r2SCAN predicts that hexagonal La$_{3}$FeAlS$_{7}$ (#173) has an rms atomic displacement of lanthanum per Cartesian direction at 298 K of 0.097 Å, an rms atomic displacement of iron per Cartesian direction at 298 K of 0.108 Å, an rms atomic displacement of aluminum per Cartesian direction at 298 K of 0.093 Å and an rms atomic displacement of sulfur per Cartesian direction at 298 K of 0.098 Å.
r2SCAN predicts that Hf2ZrN4 (Cmcm) has an rms atomic displacement of hafnium per Cartesian direction at 298 K of 0.056 Å, an rms atomic displacement of zirconium per Cartesian direction at 298 K of 0.065 Å and an rms atomic displacement of nitrogen per Cartesian direction at 298 K of 0.066 Å.